When holes in the valence band of monoclinic AlLaTe$_{2}$ [Pm] is calculated with r²SCAN with spin–orbit coupling (remark: The undoped crystal's own electrons and holes change the coefficient by 10 μV/K or more up to 10¹⁸ per cm³ at 600 K and up to 10¹⁹ at 900 K, and the second set's often at heavier doping and lower temperature too. Those values hang on the gap, and on giving electrons and holes the same relaxation time. r2SCAN usually makes a gap too narrow. HSE06 gives these bands a gap of 0.56 eV), the highest power factor over relaxation time (300 K) is 6.0 ×10¹⁰ W/(m K² s), the highest power factor over relaxation time (600 K) is 22 ×10¹⁰ W/(m K² s) and the highest power factor over relaxation time (900 K) is 42 ×10¹⁰ W/(m K² s).

When rhombohedral CsHf$_{2}$P$_{3}$O$_{12}$ [R-3c] is calculated with DFT-r2SCAN, the mean longitudinal polar phonon is 67 meV.

When monoclinic AlCuTeS [Cc] (at 600 K) is calculated with DFT-r2SCAN, the frequency below which heat is carried (50%) is 35 cm-1 and the frequency below which heat is carried (90%) is 58 cm-1.

When SrMgF4 [Cmc21] is calculated with DFT-r2SCAN (remark: signs depend on the cell's orientation), the ions' part of the Pockels coefficient (r42) is 1.92 pm/V, the ions' part of the Pockels coefficient (r13) is -0.55 pm/V, the ions' part of the Pockels coefficient (r33) is -0.43 pm/V, the ions' part of the Pockels coefficient (r51) is 0.18 pm/V and the ions' part of the Pockels coefficient (r23) is 0.18 pm/V.

When tetragonal SnMgAg$_{2}$S$_{4}$ [I-4] is calculated with DFT-r2SCAN, the largest longitudinal e is 0.37 C/m², the largest longitudinal d is 9.0 pC/N, the largest shear d is 17.9 pC/N, the size of hydrostatic d is 0.0 pC/N, the largest longitudinal g is 113 mV m/N and the largest thickness coupling k2 is 2.1 %.

When hexagonal NbNaSe$_{2}$ [P6$_{3}$/mmc] is calculated with HSE06 with spin–orbit coupling, the undoped conductivity over relaxation time (600 K) is 0.00080 ×10¹⁸ per Ω m s and the undoped conductivity over relaxation time (900 K) is 0.036 ×10¹⁸ per Ω m s.

We ran r²SCAN+rVV10 on Ag3SbTe4 [Pmn21] (remark: may be too low, without LO-TO splitting) and found that its highest phonon frequency is 187 cm-1.

When KAlF4 [P21/m] is calculated with DFT-r2SCAN, the electron Frohlich coupling is 3.95, the electron polaron binding is 236 meV, the electron polaron mass is 1.4 m_e, the hole Frohlich coupling is 16.5 and the mean longitudinal polar phonon is 56 meV.